Simulation summary

Crystal; System; Theory; Remark; Result
one hydrogen atom introduced into the amorphous Ti₄₂C₁₇N₄₁ structure; in one cell, at the highest saddle of the easiest endless path, with nearby atoms C 1.43, C 1.52, Ti 1.87, Ti 1.95 Å away, without zero-point energy; r2SCAN meta-GGA; "not checked against measurements; for H in metallic glasses such barriers are mostly above the measured ones; a learned potential made the glass"; "activation energy of permeation (per atom, from H2 gas) 1.24 eV; activation energy of diffusion 1.78 eV"
one argon atom introduced into the amorphous Ta₃₆Si₁₄N₅₀ structure; mean over cells, without zero-point energy; r2SCAN meta-GGA; "not checked against measurements; one hop may have a higher saddle; the chain of hops may not join up in DFT; leaves out a cell with no converged saddle; for H in metallic glasses such barriers are mostly above the measured ones; a learned potential made the glass"; activation energy of permeation (per atom, from Ar gas) 8.04 eV
one hydrogen atom introduced into the amorphous Ti₄₇N₃₃O₂₀ structure; mean over cells, without zero-point energy; RPBE on rescaled r²SCAN geometries; "not checked against measurements; for H in metallic glasses such barriers are mostly above the measured ones; a learned potential made the glass"; "activation energy of permeation (per atom, from H2 gas) 1.31 eV; activation energy of diffusion 1.62 eV"
an extra Cl atom in amorphous Ta50Si20N30; in one cell, at the highest saddle of the easiest endless path, with nearby atoms Si 2.26, Ta 2.39, Ta 2.45, Si 2.46, Ta 2.47, Ta 2.65 Å away, without zero-point energy; PBEsol on rescaled r²SCAN geometries; "not checked against measurements; a lower path may have been missed; for H in metallic glasses such barriers are mostly above the measured ones; a learned potential made the glass"; activation energy of permeation (per atom, from Cl2 gas) 4.53 eV
one nitrogen atom introduced into the amorphous Ta₇₅Si₂₅ structure; mean over cells, without zero-point energy; r2SCAN meta-GGA; "not checked against measurements; for H in metallic glasses such barriers are mostly above the measured ones; a learned potential made the glass"; activation energy of permeation (per atom, from N2 gas) -0.48 eV
one oxygen atom introduced into the amorphous Ni₅₀Zr₅₀ structure; in one cell, at the highest saddle of the easiest endless path, with nearby atoms Ni 1.92, Zr 2.06, Zr 2.10, Zr 2.17 Å away, without zero-point energy; PBEsol on rescaled r²SCAN geometries; "not checked against measurements; for H in metallic glasses such barriers are mostly above the measured ones; a learned potential made the glass"; activation energy of permeation (per atom, from triplet O2 gas) -3.45 eV
an extra B atom in amorphous Ti37Al27C36; in one cell, at the highest saddle of the easiest endless path, with nearby atoms Al 2.06, Al 2.10, Ti 2.20, Al 2.31 Å away, without zero-point energy; PBEsol on rescaled r²SCAN geometries; "not checked against measurements; for H in metallic glasses such barriers are mostly above the measured ones; a learned potential made the glass"; activation energy of permeation (per atom, from α-rhombohedral B) 1.48 eV
one nitrogen atom introduced into the amorphous Ta₅₀C₂₅N₂₅ structure; in one cell, at the highest saddle of the easiest endless path, with nearby atoms C 1.48, Ta 2.06, Ta 2.06, Ta 2.09 Å away, without zero-point energy; PBEsol on rescaled r²SCAN geometries; "not checked against measurements; a cell of the glass isn't fully settled; the settled glass's own saddles weren't calculated, which makes the barrier unsure; exchange with the host's own atoms wasn't searched, and may be easier; for H in metallic glasses such barriers are mostly above the measured ones; a learned potential made the glass"; activation energy of permeation (per atom, from N2 gas) 1.18 eV